First-principles data

[LAK ΔSCF on r²SCAN geometries] amorphous InGaZnO4 (cooled at 270 K/ps), Zn atom (neighbours O at 1.91, 1.96, 1.99 and 2.03 Å; nearest metal Zn at 3.05 Å), defect-free, quenched sample 6 (remark: not checked against measurements; a learned potential made the glass): core-level Zn 2p binding-energy shift (relative to its element's mean in the defect-free film) = -0.54 eV